Task: estimate the DFT (r2SCAN) result for LiLaAl3 (space group I4mm).
Answer: mean atomic volume 20.9 Å³ per atom

Q: What does DFT (r2SCAN) give for La2Ni9Zn2Al6 (space group R-3m)?
A: The mean atomic volume is 14.2 Å³ per atom.

Q: What does DFT (r2SCAN) give for Co3Se2S (space group Pmmn) (no spin)?
A: The mean atomic volume is 17.7 Å³ per atom.

Task: estimate the DFT (r2SCAN) result for RaBa2ScS4Cl (space group I4/mcm).
Answer: mean atomic volume 29.0 Å³ per atom

Task: estimate the r2SCAN+D4 result for Bi2Ge2Te3Se2 (space group P-3m1).
Answer: mean atomic volume 29.0 Å³ per atom

Q: What does r2SCAN+D4 give for PH3 (space group P213)?
A: The mean atomic volume is 13.8 Å³ per atom.

Q: What does DFT (r2SCAN) give for Ca3Pt2Cu2Si4 (space group Immm)?
A: The mean atomic volume is 18.6 Å³ per atom.

Q: What does r2SCAN+rVV10 give for NaIn4Br5 (space group Cmcm)?
A: The mean atomic volume is 31.3 Å³ per atom.